DFT results

A surface O atom (bonded to 3 Zr, and to S of the adsorbate; 0.2 Å below the adsorbate-free surface's top heavy atom) beside reacted SF4 (split into F3S (on O and Zr) and F (on Zr)) on bare monoclinic ZrO2(-111) (coverage 0.75 per nm²) was studied in r2SCAN+rVV10 (remark: other products may be lower), where its minimum bond distance r_min(O–Zr) equals 2.32 Å, its longest O–Zr bond equals 2.70 Å and its O–S(ads) bond length equals 1.52 Å.